Simulation summary

r²SCAN shifted to the HSE06 gap+SOC run on K3H2I3 (C2/m, no. 12) finished: 589 nm refractive index for polarization 18° off the c-axis = 1.69, index of refraction along b at a wavelength of 589 nm = 1.70, index of refraction at 28° to the a-axis for a wavelength of 589 nm = 1.72